Calculated properties

At the PET-OMAD-S (machine-learned potential) level, the neutral point defect As_Ga (site 3 of 5) in AlGa5As3Sb3 (No. 156) (48-atom cell, from the pure elements) shows a formation energy of 1.45 eV.
At the HSE06 hybrid DFT level, the neutral point defect C_i in Zn4Ag8La (No. 12) (26-atom cell, from the pure elements) (remark: doubtful: it includes the strain energy of another functional's geometry) shows a formation energy of 2.93 eV.
According to DFT (PBEsol), the neutral point defect V_Zn (site 1 of 3) in ZnCdS2 (No. 156) (36-atom cell, from the pure elements) has a formation energy of 4.09 eV.
According to PET-OMat-S (machine-learned potential), a neutral Ca vacancy (14-fold site) in Ca3Ni2Ga3 (P-1) (32-atom cell, from the pure elements) has a formation energy of 2.13 eV.
According to DFT (PBEsol), the neutral point defect C_i in WTa7C4 (No. 6) (24-atom cell, from the pure elements) has a formation energy of -0.28 eV.
According to HSE06 hybrid DFT, the neutral point defect Tl_Fr in TlNaFr2Cl6 (No. 225) (40-atom cell, from the pure elements) (remark: doubtful: it includes the strain energy of another functional's geometry) has a formation energy of 2.26 eV.
At the MS0 level, the neutral point defect N_i in VSiSb (No. 129) (24-atom cell, from the pure elements) (remark: doubtful: it includes the strain energy of another functional's geometry) shows a formation energy of 2.06 eV.
According to MACE-MPA-0 (machine-learned potential), the neutral point defect V_Cu (10-fold site) in Cu2NiLa (No. 160) (32-atom cell, from the pure elements) has a formation energy of 0.71 eV.
At the PET-OMAD-S (machine-learned potential) level, the neutral point defect V_Ti (site 1 of 3) in Ru4WTi5 (No. 123) (40-atom cell, from the pure elements) shows a formation energy of 3.83 eV.
At the r2SCAN meta-GGA level, the neutral point defect Mn_Se in kieserite-type H2MnSeO5 (36-atom cell, from the pure elements) (remark: not the ground state) shows a formation energy of -2.75 eV.
At the DFT (PBEsol) level, the neutral point defect V_Zr in Ti2ZrO6 (No. 5) (36-atom cell, from the pure elements) shows a formation energy of 15.07 eV.
According to BLYP, the neutral point defect V_Co in Al3Co2Nb (No. 123) (24-atom cell, from the pure elements) (remark: doubtful: it includes the strain energy of another functional's geometry) has a formation energy of 0.67 eV.
According to HSE06 hybrid DFT, the neutral point defect V_As (site 2 of 3) in AuPd3Ca2As4 (No. 115) (40-atom cell, from the pure elements) (remark: doubtful: it includes the strain energy of another functional's geometry) has a formation energy of 0.94 eV.
According to r2SCAN meta-GGA, the neutral point defect V_O (site 9 of 10) in Nb3TaO10 (No. 1) (28-atom cell, from the pure elements) has a formation energy of 5.81 eV.
At the SevenNet-l3i5+D3(BJ) (machine-learned potential) level, the neutral point defect Sc_Y in Sc2YLaO6 (No. 31) (40-atom cell, from the pure elements) shows a formation energy of 0.73 eV.
According to r²SCAN+rVV10, the neutral point defect V_O (2-fold site) in α-ferrous sulfate (No. 63) (36-atom cell, from the pure elements) (remark: doubtful: it includes the strain energy of another functional's geometry) has a formation energy of 2.94 eV.